DFT results

OH/H-terminated Si(100)-(2×1) (one of each per dimer, all OH on the same side of the dimer row), surface Si atom (bonded to 3 Si, and to Si of the adsorbate; 1.5 Å below the adsorbate-free surface's top heavy atom) beside reacted SiCl2 (turned into Cl2HOSi (with OH from the slab, on Si)), surface concentration Γ = 0.85 nm⁻² by PBEsol ΔSCF on r2SCAN+rVV10 geometries (remark: its lab check passed, but had no case like this; the surface is metastable, as it has a lower form; other products may be lower) -> BE(Si 2p3/2) relative to E_vac of the surface prior to adsorption (single-line experimental calibration) 103.87 eV, binding energy offset of the silicon 2p3/2 photoemission peak from the substrate's own peak 0.16 eV
bare β-Si3N4(0001), surface Si atom (bonded to 3 N, and to I of the adsorbate; 0.2 Å below the adsorbate-free surface's top heavy atom) beside reacted SiH2I2 (split into H2ISi (on N and Si) and I (on Si)), coverage 0.67 per nm² by r2SCAN ΔSCF on r2SCAN+rVV10 geometries (remark: its lab check passed, but had no case like this; the surface is metastable, as it has a lower form; other products may be lower) -> BE(Si 2p3/2) relative to E_vac of the surface prior to adsorption (single-line experimental calibration) 107.66 eV, binding energy offset of the silicon 2p3/2 photoemission peak from the substrate's own peak 0.85 eV, initial-state contribution to the Si 2p3/2 core-level shift relative to the substrate peak 1.09 eV, final-state contribution to the Si 2p3/2 core-level shift relative to the substrate peak -0.24 eV
pristine (001) facet of m-HfO2, Si atom (in C6H16NSi; bonded to 2 H and N, and to O of the surface) of reacted SiH3(NiPr2) (split into C6H16NSi (on Hf and O) and H (on Hf)), surface concentration Γ = 0.95 nm⁻² by HSE06 ΔSCF on r2SCAN+rVV10 geometries (remark: its lab check passed, but had no case like this; the surface is metastable, as it has a lower form; other products may be lower) -> BE(Si 2p3/2) relative to E_vac of the surface prior to adsorption (single-line experimental calibration) 107.26 eV
dried amorphous SiO2, with strained, exposed Si and 1.4 free OH per nm², surface Si atom (bonded to 4 O, and to N of the adsorbate; 1.0 Å below the adsorbate-free surface's top heavy atom) beside intact adsorbed ZrCp(NMe2)3, coverage 0.69 per nm² by HSE06 ΔSCF on r2SCAN+rVV10 geometries (remark: its lab check passed, but had no case like this; one small patch, and a learned potential made the glass; the surface is metastable, as it has a lower form; partly dissociated, with a bond stretched by over 18%; at best metastable, as a reacted form is lower) -> BE(Si 2p3/2) relative to E_vac of the surface prior to adsorption (single-line experimental calibration) 108.55 eV, binding energy offset of the silicon 2p3/2 photoemission peak from the substrate's own peak -0.30 eV